First-principles data

monoclinic ZrO2, Nb_Zr–Ge_Zr pair, charge -2, spin 1/2, about C1 symmetry, nucleus: O with 1 Nb at 2.15 Å and 3 Zr at 2.17 to 2.28 Å, 2.15 Å from the atom with the most spin | DFT-HSE06 | principal ¹⁷O hyperfine value (smallest in size) 4.24 MHz | principal ¹⁷O hyperfine value (middle in size) -4.95 MHz | principal ¹⁷O hyperfine value (largest in size) 5.37 MHz | core-polarization part of the isotropic ¹⁷O hyperfine coupling 1.14 MHz
AlN, S_N–Hf_Al pair, charge 0, spin 1, about C3v symmetry, nucleus: N with 4 Al at 1.93 to 1.96 Å and 1 Hf at 2.45 Å, 2.45 Å from the atom with the most spin | DD-PBE0 on HSE06 geometries | isotropic ¹⁴N hyperfine coupling a -1.35 MHz | axial ¹⁴N hyperfine coupling b (A∥ = a + 2b) -0.56 MHz | quadrupole coupling eQVzz/h of ¹⁴N 0.50 MHz | net spin on the atom (in its Voronoi cell) 0.057 electrons
β-Ga2O3, Sn_Ga–Mg_Ga pair, energetically preferred configuration in each charge state | DFT-HSE06 (remark: not checked against measurements) | transition level above valence band (+1/0) 0.51 eV | pressure coefficient of the transition level's height above the valence band (+1/0) -8 meV/GPa | pressure coefficient of the transition level's depth below the conduction band (+1/0) 54 meV/GPa
α-cristobalite SiO2(101) surface with 4.9 single silanols/nm², etch step (*NH)SiF3 + HF(g) → *NH2 + SiF4(g) (HF breaking the last Si-N back bond), supercell cross-section 1.63 nm² | r2SCAN+rVV10 (remark: the reference surface relaxed to a lower form) | length of the new N-H bond in the product 1.01 Å
AlGaSb2 (space group P-4m2, #115), Ir_Al center, chemically ordered alloy | DFT-HSE06 (remark: spin-orbit coupling matters here, and is left out; less sure for a partly filled d or f shell; a lower state may be missing) | transition level above valence band (+1/0) 0.33 eV | transition level below conduction band (+1/0) 0.77 eV | transition level above valence band (0/-1) 0.73 eV | transition level below conduction band (0/-1) 0.37 eV
H2O2 on O-precovered Ir(111) (9.7 O/nm²), cell cross-section 1.03 nm^2 | optB88-vdW//rev-vdW-DF2 (remark: the same calculation in rev-vdW-DF2 missed its lab check on clean surfaces; the layer rearranges into a higher form than its reference, and a lower one may exist; the search may have missed a lower arrangement of the layer) | adsorption energy (negative if bound) -0.38 eV | change in adsorption energy from the clean surface (positive if weaker) 0.28 eV
alpha-Al2O3 (space group R-3c), C on O's site next to Ca on Al's site, charge 0, spin 1/2, about C1 symmetry, nucleus: O with 4 Al at 1.85 to 1.96 Å, 2.58 Å from the atom with the most spin | DD-PBE0 on HSE06 geometries (remark: this charge is never the stable one) | isotropic ¹⁷O hyperfine coupling a -26.3 MHz | axial ¹⁷O hyperfine coupling b (A∥ = a + 2b) -7.10 MHz | quadrupole coupling eQVzz/h of ¹⁷O 2.50 MHz | net spin on the atom (in its Voronoi cell) 0.043 electrons
CH3O on F-precovered Ru(0001) (11.8 F/nm²), cell cross-section 1.02 nm^2 | optB88-vdW//rev-vdW-DF2 (remark: the same calculation in rev-vdW-DF2 missed its lab check on clean surfaces) | formation energy (against CH4(g), H2O(g) and H2(g)) 0.61 eV | change in adsorption energy from the clean surface (positive if weaker) 0.34 eV
clean InAs(001)-β2(2×4), reaction Ga(CH3)3(g) → Ga(CH3)2* + CH3* (dissociative adsorption; Ga(CH3)2 goes to the As atom and CH3 to the In atom) at a threefold atom at the trench's edge and the dimer atom that it bears (bare In and bare As), 2.96 nm² cell | transition-state theory on rev-vdW-DF2//r2SCAN+rVV10 (remark: r2SCAN+rVV10 missed its lab check on barriers) | log10 of the rate of crossing the barrier in s⁻¹ (from the gas at 1 Torr, per free site, 400 °C) 2.9 | log10 of the rate of crossing the barrier in s⁻¹ (from the gas at 1 Torr, per free site, 550 °C) 2.4 | log10 of the rate of crossing the barrier in s⁻¹ (from the gas at 1 Torr, per free site, 700 °C) 2.0
In (space group I4/mmm, #139), body-centered tetragonal, relaxed shear in the (011)[1-11] system | DFT-r2SCAN (remark: in r2SCAN the structure is unstable, or nearly so, even before it's strained) | strain normal to the plane (at 1.4% shear strain) 0.2 % | strain normal to the plane (at 3.5% shear strain) 0.9 % | strain normal to the plane (at 5.2% shear strain) 1.5 % | strain normal to the plane (at 6.1% shear strain) 1.9 % | strain normal to the plane (at 7% shear strain) 2.1 % | strain normal to the plane (at 7.4% shear strain) 2.4 %
a shorted capacitor of polar (Pca21) Hf0.5Zr0.5O2 (111) between Pt(111) electrodes, 6 cation planes thick, ordered alloy, fcc Pt strained to fit the film, abrupt single-domain model, polarization counted from cubic fluorite, with Ta in place of all the outermost cations and 1/2 O added for each outermost cation at its top interface | PBEsol with a finer k-mesh on r2SCAN+rVV10 geometries (remark: not checked against measurements; an electrode reconstructed) | energy difference between the polarities (polarized up minus down) -0.01 J/m²
the aqueous equilibrium [Ir(H2O)6]³⁺ + C3H3N2⁻ ⇌ [Ir(C3H4N2)(OH)(H2O)4]²⁺ + H2O, ligand, in any protonation state: pyrazole | ωB97M-V/C-PCM//B3LYP-D4 with no outer waters (remark: the same calculation in ωB97M-V/SMD missed its lab check) | log10 of the binding constant at 25 °C 43.2
HCOOH adsorbed on fluorinated rutile SnO2(110) with 4.7 terminal and 4.7 bridging F per nm², coverage 0.78 × 10¹⁴ cm⁻², molecular state | r2SCAN+rVV10 | net Bader charge on the adsorbate 0.12 e | vacuum level shift on adsorption -0.83 eV
low-density amorphous InGaZnO4 (5.24 g/cm³), O atom (bonded to 1 In, 1 Ga and 1 Zn; 2.97 Å from the defect) at an O vacancy with one H 2.8 Å away (charge -1; as H on metal; the missing O was bonded to 2 Ga and 2 Zn; the metals nearest to the vacant site are Ga at 1.5 Å, Ga at 1.6 Å, Zn at 2.5 Å, Zn at 2.8 Å and Ga at 3.6 Å) | DFT-r2SCAN (remark: such values missed their lab check; a learned potential made the glass; metals trap two of the electrons, and in HSE06 such forms are almost never as stable as charge +1) | quadrupole coupling C_Q of ¹⁷O 4.51 MHz | field-gradient asymmetry η 0.35
amorphous InGaZnO_x (In/Ga/Zn molar ratio 3/1/2), O atom (bonded to 1 In and 3 Zn; 2.84 Å from the defect) at interstitial H (charge -1; as a hydroxyl; nearest metals In at 2.5 Å, In at 2.6 Å, Zn at 2.6 Å, Zn at 2.7 Å and Zn at 2.7 Å) | HSE06 on r2SCAN geometries (remark: such values missed their lab check; a learned potential made the glass; metals trap two of the electrons, and in HSE06 such forms are almost never as stable as charge +1; includes a lasting rearrangement of the glass) | quadrupole coupling C_Q of ¹⁷O -2.40 MHz
a Si vacancy near the interface of SiO2 on 4H-SiC(11-20), 6.8 Å into the 4H-SiC from interface 1, at a site bonded to 4 C | DFT-HSE06 (remark: one site in one model; this method missed its lab check) | transition level above valence band of 4H-SiC (-1/-2) 2.51 eV | transition level below conduction band of 4H-SiC (-1/-2) 0.63 eV | transition level above valence band of amorphous SiO2 (-1/-2) 4.89 eV | transition level below conduction band of amorphous SiO2 (-1/-2) 2.59 eV | transition level above valence band of 4H-SiC (-2/-3) 2.86 eV | transition level below conduction band of 4H-SiC (-2/-3) 0.27 eV
Ti (space group P63/mmc, #194), substrate-free layer, 2.9 nm thick, parallel to the (10-11) plane, 26-atomic-layer slab, Ti termination on both sides, each cut 0.37 Å above the adjacent layer, 300 K, current ∥ [1-210] | DFT-r2SCAN (remark: not checked against measurements; magnetic here, unlike the bulk, perhaps spuriously; functionals differ widely on its moments) | ballistic conductance per width (Fermi level shifted by -0.2 eV) 21.3 G₀/nm | ballistic conductance per width (Fermi level shifted by -0.1 eV) 20.1 G₀/nm | ballistic conductance per width (Fermi level shifted by +0.1 eV) 22.0 G₀/nm | ballistic conductance per width (Fermi level shifted by +0.2 eV) 25.9 G₀/nm
bixbyite-phase In2O3(111) after hydroxylation, with 3.4 OH/nm² in bridging positions, surface O atom (bonded to 3 In, and to Zn of the adsorbate; 0.4 Å below the adsorbate-free surface's top heavy atom) beside the adsorbed product of the step O-ZnEt* + H2O → O-Zn(OH)* + C2H6 (earlier: ZnEt2 binds at O-H and loses Et as C2H6), at a coverage of 0.56/nm² | r2SCAN ΔSCF on r2SCAN+rVV10 geometries (remark: its lab check passed, but had no case like this; the product may have lower forms) | core-level O 1s binding energy (from the vacuum level of the adsorbate-free surface, calibrated to one measured line) 534.17 eV | core-level O 1s binding-energy shift (relative to the substrate's own line) 0.30 eV | initial-state part of the O 1s shift (relative to the substrate's own line) 0.10 eV | final-state (screening) part of the O 1s shift (relative to the substrate's own line) 0.20 eV
bulk InF3 crystal (space group R-3c), etch reaction InF3(s) + NMe3(g) → InF3(NMe3)(g) | rev-vdW-DF2//r2SCAN+rVV10 (remark: only r2SCAN+rVV10 has a lab check's verdict) | overall reaction energy per atom removed 1.33 eV
GaP, Sb_i center, lowest-energy structure on the migration pathway | DFT-PBEsol (remark: a rival form or path lies close; not checked against measurements) | lowest principal value of the elastic dipole (positive if it expands the crystal) (charge +1, Fermi level at the valence band top) 11.0 eV | middle principal value of the elastic dipole (positive if it expands the crystal) (charge +1, Fermi level at the valence band top) 17.1 eV | highest principal value of the elastic dipole (positive if it expands the crystal) (charge +1, Fermi level at the valence band top) 27.8 eV
Si, Zn_Si–Sn_Si pair, energetically preferred configuration in each charge state | DD-r2SCAN (remark: the spin is unsure) | relaxation volume (charge 0) 12.2 Å³ | slope of the formation energy with tensile biaxial strain in the (001) plane (charge 0) -95 meV/% | slope of the formation energy with tensile strain under uniaxial stress along [110] (charge 0, minimum over orientations) -102 meV/% | slope of the formation energy with tensile strain under uniaxial stress along [110] (charge 0, maximum over orientations) 13 meV/%
interstitial fluorine in amorphous indium gallium oxide (In:Ga = 2:1), mean over 4 sites with 3 In around the defect's anion | DFT-HSE06 (remark: a learned potential made the glass; not checked against measurements; a lower hop is often missed; one hop doesn't show how mobile it is) | lowest single-hop barrier (charge -1, F moves to another place) 0.98 eV
GaAs, V_As–Be_Ga pair, charge -1, spin 1/2, about Cs symmetry, nucleus: Ga with 4 As at 2.45 to 2.46 Å, 4.14 Å from the atom with the most spin | DFT-HSE06 (remark: this charge is never the stable one; the isotropic part lacks core polarization) | principal ⁶⁹Ga hyperfine value (smallest in size) 117 MHz | principal ⁶⁹Ga hyperfine value (middle in size) 119 MHz | principal ⁶⁹Ga hyperfine value (largest in size) 135 MHz
bare W(110), band of the C-C stretch of CH bonded to two C and W (mixed with the bend of CH bonded to two C and W; bend of CH bonded to two C and two W; the 3rd highest in wavenumber of 3 such; one mode per cell) at the reacting site after the step aniline → NHPh* + H* (aniline dissociates at a bond to H), 1.1 nm² cell | rev-vdW-DF2 (remark: such values missed their lab check in r2SCAN+rVV10; the product may have lower forms) | harmonic wavenumber 879 cm-1